Calculated properties

| compound | space group | theory | result |
|---|---|---|---|
| Sc7RhO12 | C2/c | HSE06 | volume 11.7 Å³/atom |
| orthorhombic Al<sub>4</sub>BeMg<sub>3</sub>Si<sub>4</sub>C<sub>9</sub> | #63 | r2SCAN | formation energy -0.17 eV/atom |
| monoclinic Ba<sub>8</sub>BiV<sub>15</sub>O<sub>64</sub>Se<sub>8</sub> | #6 | r2SCAN | volume 14.4 Å³/atom |
| spinel Cd<sub>2</sub>SiO<sub>4</sub> | - | r2SCAN | net magnetic moment 0.00 μB/atom |